DFT results

Q: What does r2SCAN give for rhombohedral KNb2N3 (space group R-3m, #166)?
A: The crystal density is 5.92 g/cm3, the energy relative to the most stable decomposition products is 177 meV atom⁻¹, the cohesive energy per atom is 5.62 eV per atom and the density of states at the Fermi energy is 0.34 per eV per atom.

Q: What does r2SCAN give for orthorhombic KSn2Ge3 (space group Amm2, #38)?
A: The crystal density is 4.80 g/cm3, the energy relative to the most stable decomposition products is 53 meV atom⁻¹, the cohesive energy per atom is 3.25 eV per atom and the density of states at the Fermi energy is 0.28 per eV per atom.